{"compound": "CeZr6Sn16TcO48", "space_group": "P3", "system": "(11-20) surface", "method": "r2SCAN meta-GGA", "surface energy γ [J m-2]": 1.37}
{"compound": "hexagonal La3Ni2PtAl3 (11-20)", "space_group": "P-62m", "system": "no spin", "method": "r2SCAN meta-GGA", "surface energy γ [J m-2]": 1.13}
{"compound": "NbSe", "space_group": "I41md", "system": "(114) surface", "method": "r2SCAN+rVV10", "surface energy γ [J m-2]": 0.96}
{"compound": "monoclinic K3Na3Bi7Te14 (001)", "space_group": "Pm", "method": "r2SCAN+rVV10", "surface energy γ [J m-2]": 0.28}
{"compound": "trigonal NiGa3 (0001)", "space_group": "P-3m1", "system": "no spin", "method": "r2SCAN meta-GGA", "surface energy γ [J m-2]": 1.23}
{"compound": "hexagonal BaCu4Si (20-21)", "space_group": "P-6m2", "method": "r2SCAN meta-GGA", "surface energy γ [J m-2]": 0.79}
{"compound": "tetragonal Ti4N5 (130)", "space_group": "I4/m", "method": "r2SCAN meta-GGA", "surface energy γ [J m-2]": 1.27}
{"compound": "orthorhombic Cs2Cd3Te4 (010)", "space_group": "Ibam", "method": "r2SCAN+rVV10", "surface energy γ [J m-2]": 0.32}
{"compound": "tetragonal NaCa12Sn4SbTe18 (110)", "space_group": "P4mm", "method": "r2SCAN meta-GGA", "surface energy γ [J m-2]": 0.31}
{"compound": "SrPtSb-type BaPtAs (11-21)", "method": "r2SCAN meta-GGA", "surface energy γ [J m-2]": 0.79}
{"compound": "Sc6Ti20WC26", "space_group": "R-3m", "system": "(01-12) surface", "method": "r2SCAN meta-GGA", "surface energy γ [J m-2]": 1.63}
{"compound": "Sr3Ca2Pb3", "space_group": "P63/mcm", "system": "(11-22) surface", "method": "r2SCAN meta-GGA", "surface energy γ [J m-2]": 0.53}
{"compound": "cubic Na3Ba2Th3F18 (110)", "space_group": "Im-3m", "method": "r2SCAN meta-GGA", "remark": "may be polar", "surface energy γ [J m-2]": 0.69}
{"compound": "orthorhombic Ti2TaB4 (110)", "space_group": "Imm2", "method": "r2SCAN meta-GGA", "surface energy γ [J m-2]": 3.35}
{"compound": "orthorhombic Pt2Zn (100)", "space_group": "Pmma", "method": "DFT (PBEsol)", "surface energy γ [J m-2]": 1.50}
{"compound": "monoclinic MgSi2O5 (111)", "space_group": "C2/c", "method": "r2SCAN meta-GGA", "surface energy γ [J m-2]": 1.03}